First-principles data

crystal; space group; system; functional; remark; result
diamond cubic Si; Fd-3m; Mg on Si's site, net spin 3 μB at charge +1 and 2 μB at charge 0; HSE06 hybrid DFT; "the spin is unsure; such energies were too low in their lab check"; "vertical emission energy if radiative (electron capture at charge +1) 0.79 eV; vertical photoionization energy (electron release from charge 0) 1.07 eV; vertical emission energy if radiative (hole capture at charge 0) 0.07 eV; vertical photoionization energy (hole release from charge +1) 0.34 eV"
AlCl2* + NiCl2* → AlCl3* + NiCl* step on the (110) surface of NiAl with mixed Al/Ni termination; -; -; RPBE//rev-vdW-DF2; "the saddle is only one stage's, and another may be higher; DFT didn't follow the whole path"; activation barrier from the separately adsorbed reactants 0.44 eV
vanadium–hafnium neutral-atom pair in isolation; -; lowest-lying state found, central collision (b = 0), energy in the centre-of-mass frame; scalar-relativistic MP2; "not checked against measurements; lacks spin-orbit coupling, which matters here"; distance of closest approach (at 100 eV) 1.030 Å
a-InGaZnO (In:Ga:Zn = 10:1:1); -; In atom (bonded to 6 O at 2.05 to 2.43 Å), melt-quench model no. 4, without defects; r2SCAN meta-GGA; "such values missed their lab check, which had only other elements; a learned potential made the glass"; "quadrupole coupling C_Q of ¹¹⁵In -338 MHz; field-gradient asymmetry η 0.41"
polar orthorhombic ZrO2 containing Sn on 3.12% of cation sites and uncompensated V_O on 3.12% of O sites; -; stress-free boundary conditions, one quasirandom Zr31SnO62 simulation cell, whole-cell polarization switching that swaps polar and spacer layers; r2SCAN meta-GGA; not checked against measurements; "switching barrier 29.4 meV per formula unit; energy of the reversed state relative to the start, with the dopants left in place -0.1 meV per formula unit; spontaneous polarization (half the charge switched along c) 49.0 μC/cm²"
pristine wurtzite ZnO(10-10); -; reaction Zn(acac)2* + 2 H* (on O) → Zn vacancy holding 2 H + Zn(acac)2(g) at a top Zn atom (originally bonded to 3 O), simulation cell with a 1.34 nm² cross-section parallel to the surface; HSE06-D3(BJ)//r2SCAN+rVV10; "not checked against measurements; a state may be metastable; crowded by its periodic images"; desorption energy of the etch product 3.19 eV
SiHI3* decomposition to SiHI2* + I* on the Si termination of C49-TiSi2(021) in the a < c < b cell setting; -; -; harmonic transition-state theory on optB88-vdW//rev-vdW-DF2; "the same calculation in rev-vdW-DF2 missed its lab check on barriers; the saddle is mainly another motion than the bond's breaking"; "log10 of the forward rate constant in s⁻¹ (200 °C) 11.0; log10 of the forward rate constant in s⁻¹ (300 °C) 11.3; log10 of the forward rate constant in s⁻¹ (400 °C) 11.4; log10 of the reaction probability per collision from the gas (300 °C) -0.2"
the reaction CH3CH2C(O)CHCCHCH* → CH3CH2C(O)CHCCHC* + H* on Ir(211); -; -; r2SCAN+rVV10//rev-vdW-DF2; not checked against measurements; reaction energy (each species adsorbed separately) -0.41 eV
chromium–nickel neutral-atom pair in isolation; -; ΔE = E_pair − ΣE_atom, lowest electronic state identified; scalar-relativistic PBE0; not checked against measurements; interaction energy (2 Å apart) -0.577 eV
oxygen vacancy near the a-Al2O3/a-InGaZn4O7 interface; -; with the Fermi level at the a-InGaZn4O7 VBM and O2 molecules as reference state, 3.0 Å into a-Al2O3 from interface 1, 3 aluminum neighbors; HSE06 hybrid DFT; "one site in one model; the defect moves or rebonds away from this site; not converged with the cell's size; a lower structure may be missing; not checked against measurements"; formation energy (charge +2) -0.76 eV
hafnium silicon telluride; P4/nmm, no. 129; r²SCAN geometry; PBEsol + Boltzmann transport with a constant mean free path; "the same calculation in r2SCAN missed its lab check; without dispersion, so weakly bound layers or chains may lie too far apart; so anisotropic that a polycrystal's value can lie far from the mean"; "apparent carrier density from the size of the mean Hall coefficient at 295 K 0.958 ×10²² cm⁻³; Hall mobility at 295 K per nm of mean free path 2.31 cm²/(V s)"
hexagonal close-packed titanium; -; vacancy-assisted diffusion of substitutional Al on Ti sites, path: the lowest for long-range travel within one plane; RPBE; "a rival form or path lies close; the same calculation in PBEsol missed its lab check"; "migration volume (positive if pressure raises the barrier) 1.7 Å³; slope of the migration barrier with tensile biaxial strain in the (001) plane -48 meV/%; slope of the migration barrier with tensile strain under uniaxial stress along [100] (minimum over orientations) -58 meV/%; slope of the migration barrier with tensile strain under uniaxial stress along [100] (maximum over orientations) 73 meV/%"
O_i in low-density a-InGaZnO4 (ρ = 5.24 g/cm³); -; peroxide site, bond lengths at q = 0: O(1)–Ga 1.89 Å, O(1)–Zn 2.11 Å, O(2)–Ga 1.93 Å, O(2)–Zn 2.18 Å; HSE06 (relaxed in HSE06); "a learned potential made the glass; not checked against measurements, and a related check on crystals missed; one site in one model; a lower form of another sort isn't counted"; "transition level below conduction band (0/-1) 0.32 eV; transition level below conduction band (-1/-2) 1.94 eV; transition level above valence band (0/-1) 2.22 eV; transition level above valence band (-1/-2) 0.61 eV"
HCOOH(ads) → CHOH(ads) + O(ads) on Mo(110) at a Br precoverage of 5.3 nm⁻²; -; 1.12 nm² of surface per periodic cell; r2SCAN+rVV10//rev-vdW-DF2; "the same calculation in rev-vdW-DF2 missed its lab check on clean surfaces' barriers; the layer rearranges into a higher form than its reference, and a lower one may exist; the barrier may be too high, as the path starts above the reactants' lowest state"; activation barrier from the adsorbed reactant 0.42 eV
single Cl-for-O substitution in amorphous-phase In2O3; -; averaged across sites; HSE06 hybrid DFT; "a learned potential made the glass; not checked against measurements; the sites that gave a value needn't be typical"; "reaction energy of filling the O vacancy (negative if favourable) (from ½Cl2, charge 0 when empty and +1 when filled, Fermi level at the conduction band minimum) -1.62 eV; reaction energy of filling the O vacancy (negative if favourable) (from ½Cl2, charge +2 when empty and +1 when filled, Fermi level at the conduction band minimum) -0.91 eV"
clean (100) surface of TiN; -; "(1-ethyl-1,4-cyclohexadiene)(ethylbenzene)ruthenium adsorbed on a full inhibitor layer of acetylacetone (enol) (bound by Hacac → C5H7O2* + ½ H2; 3.4 per nm²), cell footprint 1.78 nm²"; transition-state theory on r2SCAN+rVV10; "not checked against measurements; with estimated vibrations"; log10 of the rate constant of molecular desorption in s⁻¹ (150 °C) 12.1
Si/Ti-terminated TiSi(210) with one Si atom 3.4 Å below the surface replaced by Al; -; axes b < c < a; rev-vdW-DF2; -; "height of Al above the clean surface's top atoms -3.34 Å; displacement of Al from the lattice site 0.05 Å; distance from Al to the nearest Si 2.41 Å; distance from Al to the nearest Ti 2.58 Å; Bader charge of Al 0.21 e; largest displacement of a host atom 0.10 Å"
β-ZrF4(100) with one added ZrF4 unit; -; reaction Zr(C2H5)* + F* + Zn(C2H5)2(g) → Zr(C2H5)2* + ZnF(C2H5)(g) at the added Zr atom (originally bonded to 6 F), simulation cell with a 1.54 nm² cross-section parallel to the surface; RPBE//r2SCAN+rVV10; not checked against measurements; reaction energy of the ligand's uptake 1.35 eV
gas-phase reaction Al(CH3)F2 → AlF + CH3F; -; -; ωB97M-V//PBE0-D3(BJ); not checked against measurements; reaction enthalpy at 298 K 323.6 kJ/mol
atomic Cl adsorbed on Si-terminated Mo3Si(110); -; -; rev-vdW-DF2; this method missed its lab check on binding energies; "harmonic free energy of adsorption at 10 Pa (200 °C) -2.36 eV; harmonic free energy of adsorption at 10 Pa (300 °C) -2.16 eV; harmonic free energy of adsorption at 10 Pa (400 °C) -1.95 eV"
gas-phase complex formed between MoO2Cl2 and HCHO prior to the addition step that gives Mo(HCOO)(OH)Cl2; -; singlet state; r2SCAN-D4//ωB97X-D3(BJ); not checked against measurements; enthalpy at 298 K relative to the separated reactants -32.4 kJ/mol
Ru(10-15) with adsorbed NH3; -; -; RPBE//rev-vdW-DF2; the same calculation in rev-vdW-DF2 missed its lab check on binding energies; "harmonic free energy of adsorption at 10 Pa (200 °C) 0.26 eV; harmonic free energy of adsorption at 10 Pa (300 °C) 0.47 eV; harmonic free energy of adsorption at 10 Pa (400 °C) 0.68 eV"
magnesium-doped wurtzite ZnO (16.7% of cation sites); -; (0001) film, equibiaxial strain +3%, one SQS realization, cell contents Zn40Mg8O48; DFT (PBEsol); not checked against measurements; longitudinal sound speed along c at open circuit 5.87 km/s
bare Cu(111); -; "reaction [C6H12S]H* + RuO4 → [C6H12S]ORuO2(OH)* at a full inhibitor layer of hexanethiol (bound by HexSH → C6H13S* + ½ H2; 6.1 per nm²), 1.48 nm² cell, gas at 10 Pa"; transition-state theory on rev-vdW-DF2//r2SCAN+rVV10; "not checked against measurements; from a constrained structure, not a true saddle; other bonds change too; the top may be a constrained point on the way into the layer; with estimated vibrations"; log10 of the reverse rate constant in s⁻¹ (250 °C) -7.3